DFT results

[r2SCAN] WTiB2 in Amm2, No. 38, neutral antisite Ti on the W sublattice, 28-atom cell, from the pure elements: formation enthalpy = -0.73 eV
[r2SCAN+D4] La2SrP2N6 in P-1, No. 2, neutral missing N atom (site 3 of 3), 33-atom cell, from the pure elements: formation enthalpy = 2.97 eV
[SevenNet-l3i5 (machine-learned potential)] HfCu3Cs2F12 in R-3m, No. 166, neutral F interstitial, 36-atom cell, from the pure elements (remark: not the ground state): formation enthalpy = -1.13 eV
[r2SCAN+rVV10] HgCd2Mg3S6 in Cm, No. 8, neutral missing S atom (site 2 of 6), 36-atom cell, from the pure elements: formation enthalpy = 2.51 eV
[BEEF-vdW] B2 ZrCo in Pm-3m, neutral Zr-on-Co antisite, 32-atom cell, Zr-rich (remark: not the ground state; doubtful: it includes the strain energy of another functional's geometry): formation enthalpy = 1.40 eV
[PET-OMat-S (machine-learned potential)] MgZr3C2 in P63/mmc, neutral Mg vacancy, 36-atom cell, from the pure elements: formation enthalpy = 1.54 eV
[r2SCAN+rVV10] CeNi9Si2 in I41/amd, neutral Si-on-Ni antisite (10-fold site), 24-atom cell, from the pure elements (remark: doubtful: it includes the strain energy of another functional's geometry): formation enthalpy = -0.76 eV
[PBEsol] WMoPtAl9 in P312, neutral Al vacancy (site 2 of 4), 36-atom cell, from the pure elements: formation enthalpy = 1.47 eV
[PET-OMat-S (machine-learned potential)] MgPbSSe in P2/m, neutral Pb-on-S antisite, 32-atom cell, from the pure elements: formation enthalpy = 3.43 eV
[r2SCAN+D4] Ga6NP5 in P3m1, neutral P vacancy (site 5 of 5), 48-atom cell, from the pure elements: formation enthalpy = 3.42 eV
[PBEsol] Cs3H2F in P-3m1, No. 164, neutral missing Cs atom (next to 6 H), 24-atom cell, from the pure elements: formation enthalpy = 2.85 eV
[PBEsol] GaRu3Ti2 in P4/mmm, No. 123, neutral missing Ti atom, 24-atom cell, from the pure elements: formation enthalpy = 5.10 eV